crystal	space group	method	real part of the dielectric function at 633 nm	ε″(633 nm)
Cr2AlC	R3m	r²SCAN	7.0	19